formula, system, functional, remark, segregation energy from a substitutional site in bulk IrAl (negative if bound) [eV]
Co substituting for Ir at the Σ3 (111)[1-10] symmetric tilt grain boundary in CsCl-type IrAl, "substituting on the most open Ir site, one solute atom per 0.62 nm²", r2SCAN, not checked against measurements, 0.35